Formula; Space group; Case; Theory; Remark; Result
monoclinic HfO2; P21/c; C on O's site next to Sn on Hf's site, on the O site with 3 Hf neighbours at a mean 2.08 Å, net spin 1 μB at charge +3 and 0 μB at charge +2; HSE06 hybrid DFT; "it has rearranged away from the named sites; one charge is never the lowest (negative U)"; "generalized coordinate change ΔQ, charge states +3/+2 2.52 amu^½ Å; largest single-atom relaxation between charge states +3 and +2 0.27 angstrom"
gas-phase dissociation SnMe2(tBu) → SnMe(tBu) + CH3; -; -; CCSD(T)//ωB97X-D3(BJ); not checked against measurements; D_0 1.72 eV
gas-phase reaction Ag(C5Me5) → Ag + C5Me5; -; -; PBE0-D3(BJ); not checked against measurements; reaction entropy at 298 K and 1 bar 122 J/(mol K)
reaction MoCp2* + H* → Mo(Cp)* + CpH* on Mo/N-terminated β-Mo2N(001); -; -; r2SCAN+rVV10//rev-vdW-DF2; "the same calculation in rev-vdW-DF2 missed its lab check; an adsorbate's ring lies on the surface, and has nearly left its metal; a lower path, on which other bonds change too, may exist; only an estimate, as no saddle converged"; ETS − EIS, with the reactants adsorbed separately as the initial state 2.31 eV
α-cristobalite SiO2(101) with 2.4 -OSi(CH3)3 nm⁻² and 2.4 OH nm⁻²; -; etch step (*O)Si(CH3)3 + HF(g) + H2O(g) → *OH + H2O(g) + SiF(CH3)3(g) (HF breaking the last Si-O back bond, with H2O as the proton's relay), 1.63 nm² cell; transition-state theory on rev-vdW-DF2//r2SCAN+rVV10; r2SCAN+rVV10 missed its lab check on barriers; "log10 of the rate constant (s⁻¹) from the adsorbed state at 25 °C -15.9; log10 of the rate constant (s⁻¹) from the adsorbed state at 250 °C -4.1; log10 of the rate constant (s⁻¹) from the adsorbed state at 600 °C 2.2"
H migration along the Ti-terminated Al(111)/TiN(111) coincidence interface; -; matched at 13:12 surface cells, rotated by 16.1°, TiN strained by -1.7% and -1.7%; RPBE; "the same calculation in r2SCAN missed its lab check; an idealized interface"; "activation enthalpy of diffusion in the [-101] direction, including any defect formation enthalpy 0.39 eV; activation enthalpy of diffusion in the [1-21] direction, including any defect formation enthalpy 0.39 eV; activation energy in the easiest direction minus the bulk value 0.21 eV; activation energy in the easiest direction minus the bulk value, plus the segregation energy -0.39 eV"
cubic MgZn7Se8; F-43m; silver incorporated on the zinc sublattice, an ordered alloy, on the 4b site with 4 Se neighbours at a mean 2.47 Å; r2SCAN with HSE06 band edges; "a further charge may be stable; this method missed its lab check"; "most positive stable charge state 0.00 e; q_min (lowest stable charge state) -1 e"
bare RuAl(110); -; ordered monolayer of the amine C6H7N (R-NH2 → RNH2*, R = phenyl), 3.19 molecules per nm², 2 per cell; rev-vdW-DF2; "this kind of calculation missed its lab check; r2SCAN+rVV10's magnetism here may be an artefact; a ring has leant over, and binds through its carbons"; monolayer thickness (top atom of the uncoated surface to top atom of the molecules, excluding H) 3.9 angstrom